At the rev-vdW-DF2//r2SCAN+rVV10 level, the reaction MoO2Cl2 → MoO2Cl* + Cl* at a full inhibitor layer of (dimethylamino)trimethylsilane (bound by SiMe3(NMe2) → SiC5H14N* + ½ H2; 1.9 per nm²) on bare Ru(0001) (1.57 nm² cell) (remark: not checked against measurements; the inhibitors move aside, over an unknown barrier) shows a reaction energy (from the separated reactants to the adsorbed products) of -2.53 eV.
According to RPBE//rev-vdW-DF2, the bond-breaking step that turns adsorbed CH3O into adsorbed HCHO plus hydrogen adatom on Al/Ni-terminated NiAl(110) (remark: not checked against measurements) has a reaction energy (each species adsorbed separately) of 0.78 eV.
At the optB88-vdW//rev-vdW-DF2 level, CH3N(CH2)CH2CH2N(CH3)CH3 transfer from adsorbed Co(CH3N(CH2)CH2CH2N(CH3)CH3)Cl2 to the Si-terminated CoSi2(111) surface to leave adsorbed CoCl2 (remark: this method puts whole depositions too far uphill) shows a reaction energy (each species adsorbed separately) of -0.37 eV.
At the rev-vdW-DF2 level, the reaction N2H4* + O* → NH2NH* + OH* on Mo(111) (remark: not checked against measurements) shows a reaction energy (each species adsorbed separately) of -0.53 eV.
At the RPBE//rev-vdW-DF2 level, CCCCC(ads) → CCC(ads) + C2(ads) on Ir(211) (remark: not checked against measurements) shows a reaction energy (each species adsorbed separately) of -0.37 eV.
According to RPBE//rev-vdW-DF2, the reaction OSiO* → SiO* + O* on Si-terminated MnP-type RhSi(011) (axes b < a < c) (remark: not checked against measurements) has a reaction energy (each species adsorbed separately) of 1.22 eV.
According to HSE06-D3(BJ)//r2SCAN+rVV10, the etch step F2(g) → F (on a further Si) + F (on the site's own Si and its neighbour Si), with the surface's Si-Si parted (the first reaction of F2 near the Si-H end group's bond of (*Si)2(*SiH)SiH) on Si(100)-(2×1) passivated with one H per dimer atom (two per dimer) (1.18 nm² cell) (remark: not checked against measurements) has a reaction energy (from the separated reactants to the product) of -5.69 eV.
At the r2SCAN+rVV10//rev-vdW-DF2 level, the reaction O2* → 2 O* on Rh(111) precovered with 6.0 Cl per nm² (1.01 nm² cell) (remark: not checked against measurements; the slab's lower magnetic state isn't used) shows a reaction energy (each species adsorbed separately) of -2.21 eV.